Computed values

inward transport of F at the Si-terminated hexagonal MoSi2(10-11) surface, 9.8 F/nm² (7/cell), weakest-bound adatom, surface → subsurface (≤ 2.15 Å deep), most stable site of each, rest on the surface; r2SCAN+rVV10 on rescaled rev-vdW-DF2 geometries (remark: not checked against measurements; metastable, as a structure with a displaced host atom lies lower; a whole plane shifted sideways, so it may depend on the slab's size; the saddle leads to a state with another adatom moved; not the effective barrier, as the route passes a lower minimum that would trap the atom); energy of the saddle point relative to the starting site (without zero-point energy) 4.19 eV
ferroelectric orthorhombic hafnium oxide, C at the O position complexed with Ta at the Hf position, charge 0, spin 1/2, on the O site with 3 Hf at a mean 2.10 Å, about C1 symmetry, nucleus: Ta with 1 C at 1.96 Å and 6 O at 2.04 to 2.25 Å, part of the defect, 1.96 Å from the atom with the most spin; HSE06 hybrid DFT (remark: this charge is never the stable one; the electron may be partly the host's own); net spin on the atom (in its Voronoi cell) 0.076 electrons; net s spin on the atom (in its PAW sphere) 0.002 electrons; net p spin on the atom (in its PAW sphere) 0.001 electrons; net d spin on the atom (in its PAW sphere) 0.074 electrons; net f spin on the atom (in its PAW sphere) 0.007 electrons
cobalt aluminide (CoAl) (space group Pm-3m), constant hydrostatic P = 4 GPa, tension ∥ [100], other σij relaxed, σ and ε referenced to the state under P alone; r2SCAN meta-GGA (remark: run without spin, though a magnetic state lies lower at the highest stress); stiffness of the softest long-wavelength acoustic wave (at 22.5% tensile strain) 30.5 GPa
a 6-atom Ta cluster on bare RuAl(110), lowest heaped or upright form; GGA-PBEsol; shortest Ta-Ta distance within the cluster 2.65 Å; shortest distance to a surface Ru atom 2.41 Å; net Bader charge on the cluster 1.31 e; net Hirshfeld spin moment on the cluster 0.0 μB; adhesion energy against the free cluster frozen in this shape (positive if bound) 21.79 eV
the reaction SiH3N(CH3)2* → N(CH3)2* + SiH3* on Si-terminated HfSi(210) (axes b < c < a); rev-vdW-DF2 (remark: not checked against measurements); reaction energy (each species adsorbed separately) 0.16 eV
activated complex in the gas-phase protolytic reaction between SiH2I2 and H2O2 that yields SiH2IOOH and HI, on the singlet surface; ωB97X-D3(BJ); H-I distance (forming bond) 2.02 Å; H-I Mayer bond order (forming bond) 0.42
clean Si0.75Ge0.25(001)-2×1, band of the antisymmetric Si-H stretch of SiH3 bonded to Si (one mode per cell) at the reacting site after the step SiH4(g) → SiH3* + H* (at the two atoms of one dimer (bare Si and bare Si)), computational cell 2.4 nm² in area; rev-vdW-DF2 (remark: not checked against measurements; the product may have lower forms); infrared intensity (per cell, field normal to the surface) 0.9 km/mol
GaN(10-10), with one NH2 on each top Ga and one H on each top N, etch step *NH + HF(g) → F (held as an anion, near the surface but with no covalent bond to it) + *NH-H (HF splitting its H-F bond), 0.99 nm² cell; r2SCAN+rVV10; zero-point correction to the adsorption energy before reaction 0.05 eV
the reaction CH3CH(CH3)NC(C)NCH(CH3)CH3* → CH3CH(CH3)NCC* + CH3CH(CH3)N* on Co/Si-terminated CoSi2(110); optB88-vdW//rev-vdW-DF2 (remark: the same calculation in rev-vdW-DF2 missed its lab check); activation barrier from the adsorbed reactant 0.68 eV
Si(111) with a single chlorine atom chemisorbed on each first-layer silicon atom, etch step (*Si)3SiCl + NH3(g) → (*Si)3Si(NH2) + HCl(g) (NH3 replacing Cl), simulation box with 1.15 nm² in-plane area; HSE06-D3(BJ)//r2SCAN+rVV10 (remark: its k-points omit Γ, so the gap may be too wide); calculated gap of the thin slab with its surface states (before the step) 1.76 eV; highest occupied level of the slab (before the step, relative to vacuum) -6.33 eV; lowest unoccupied level of the slab (before the step, relative to vacuum) -4.57 eV; calculated gap of the thin slab with its surface states (after the step, with any gaseous product gone) 1.74 eV; highest occupied level of the slab (after the step, with any gaseous product gone, relative to vacuum) -6.08 eV; lowest unoccupied level of the slab (after the step, with any gaseous product gone, relative to vacuum) -4.34 eV
interstitial O near the interface of Al2O3 on cation-terminated In0.5Ga0.5As(001), 0.8 Å into the In0.5Ga0.5As from interface 2, the lower cation-terminated (001) face of In0.5Ga0.5As against Al2O3, bonded to 1 As + 1 In at charge 0, bonded to 1 Ga + 2 In at charge -2; HSE06 hybrid DFT (remark: one site in one model; one charge is only metastable; this method missed its lab check; includes rebonding); mass-weighted displacement ΔQ between the charge states (0/-1) 21.7 amu^½ Å
amorphous InGaZnO_x (In/Ga/Zn molar ratio 2/1/2), O atom (bonded to 1 In, 1 Ga and 2 Zn; to 1 Ga and 2 Zn without the defect; 2.96 Å from the defect) at an O vacancy holding two H (charge +2; as one H on metal and a hydroxyl; the missing O was bonded to 1 In, 1 Ga and 1 Zn; nearest metals Ga at 1.7 Å, In at 2.3 Å, Zn at 2.4 Å, In at 3.3 Å and Zn at 3.4 Å); r2SCAN meta-GGA (remark: not checked against measurements; a learned potential made the glass; without the cell's charged background, about 0.2 eV higher per unit of positive charge; with the core hole its sign may differ); initial-state O 1s binding-energy shift (relative to its element's mean in the defect-free film) 0.22 eV; initial-state O 1s binding-energy shift (relative to the same atom without the defect) 0.29 eV
gas-phase Al(CH3CH(CH3)O)(CH3)2 + CH3OH → Al(CH3CH(CH3)O)(CH3O)(CH3) + CH4; ωB97M-V//ωB97X-D3(BJ); Eckart tunneling factor at the highest transition state (100 °C) 1; Eckart tunneling factor at the highest transition state (200 °C) 1; Eckart tunneling factor at the highest transition state (300 °C) 1; Eckart tunneling factor at the highest transition state (400 °C) 1
indium gallium oxide (amorphous, 3 In per 1 Ga), In atom (bonded to 6 O; 2.94 Å from the defect) at an O vacancy (charge +2; the missing O was bonded to 2 In and 1 Ga; nearest metals Ga at 2.3 Å, In at 2.5 Å, In at 2.5 Å, Ga at 2.6 Å and In at 2.9 Å); LAK on r2SCAN geometries (remark: such values missed their lab check, which had only other elements; a learned potential made the glass); quadrupole coupling C_Q of ¹¹⁵In 232 MHz
polar o-phase (Pca21) HfO2 (111) film with 6 layers of metal ions and vacuum on both sides, polar axis c, with 1 × (OH⁻ added on the positive face and H⁺ added on the negative face), doped with 1 Al for Hf and 1 interstitial H per 45 Å² cell, dopants in the middle layers; r2SCAN on r2SCAN+rVV10 geometries (remark: not checked against measurements; sensitive to the arrangement of H; its sign can depend on which middle layer the dopants took); change on doping in the vacuum-level step (polarization's positive face minus polarization's negative face) -0.23 eV
hexagonal germanium dioxide, F at the O position complexed with Hf at the Ge position, charge 0, spin 1/2, about C1 symmetry, nucleus: Ge with 3 O at 1.75 to 1.77 Å, with the most spin; HSE06 hybrid DFT (remark: this charge is never the stable one; the isotropic part lacks core polarization); isotropic ⁷³Ge hyperfine coupling a -538 MHz; axial ⁷³Ge hyperfine coupling b (A∥ = a + 2b) -19.1 MHz